DFT results

crystal & space group & case & functional & enthalpy of formation [eV/atom] & measured \\
\hline
Bi2NiMnO6 & C2/c & - & r²SCAN+U & -1.50 & - \\
Zr2Se0.75S0.25 & Pnnm & random alloy & r2SCAN & -1.10 & - \\
orthorhombic WVO4 & No. 65 & - & r²SCAN+U & -2.33 & - \\
La2Sb0.75Bi0.25 & No. 139 & statistically disordered mixed crystal & r²SCAN+rVV10 & -1.05 & - \\
Mo(Se0.9395Te0.0605)2 & No. 160 & statistically disordered mixed crystal & r²SCAN+rVV10 & -0.72 & - \\
Hf0.9Ti0.1S3 & No. 11 & statistically disordered mixed crystal & r²SCAN+rVV10 & -1.37 & - \\
tetragonal PtPd3S4 & No. 84 & - & r2SCAN & -0.48 & - \\
La2Sn0.5Zr1.5O7 & No. 227 & statistically disordered mixed crystal & r2SCAN & -3.55 & - \\
(Ba0.1Sr0.9)2CuO3 & No. 71 & statistically disordered mixed crystal & r2SCAN & -2.30 & - \\
Ca3Al2P4 & C2/c & - & r2SCAN & -1.19 & - \\
Mo(Se0.9715O0.0285)2 & No. 160 & statistically disordered mixed crystal & r²SCAN+rVV10 & -0.78 & - \\
monoclinic HgAsCl3 & No. 14 & - & r²SCAN+rVV10 & -0.65 & - \\
triclinic Sn5O10P2 & No. 2 & - & r2SCAN & -1.85 & - \\
SrCaIrGa & R3m & - & r²SCAN+rVV10 & -0.47 & - \\
monoclinic Ti7Ga2O6 & No. 12 & - & r2SCAN & -2.35 & - \\
(Lu0.75Gd0.25)2O3 & No. 206 & statistically disordered mixed crystal & r2SCAN & -3.82 & - \\
trigonal PdCaCl6 & No. 163 & - & r²SCAN+rVV10 & -1.41 & - \\
pyrite-type PbO2 & Pa-3 & - & r2SCAN & -0.93 & PbO2 (plattnerite, P42/mnm): formation enthalpy = -277.4 kJ/mol (298.15 K) \\
La0.875Sc0.125VO4 & No. 141 & statistically disordered mixed crystal & r2SCAN & -3.25 & - \\
Ba2YRu0.75Ir0.25O6 & No. 225 & statistically disordered mixed crystal & r2SCAN & -2.72 & - \\
Sc1.5In0.5Si2O7 & C2/m & random alloy & r2SCAN & -3.21 & - \\
Mo0.233Mn0.767B & No. 63 & statistically disordered mixed crystal & r2SCAN & -0.43 & - \\
ZnSn(As0.896P0.104)2 & No. 122 & statistically disordered mixed crystal & r²SCAN+rVV10 & -0.25 & - \\
Pt(Se0.243S0.757)2 & No. 164 & statistically disordered mixed crystal & r²SCAN+rVV10 & -0.44 & - \\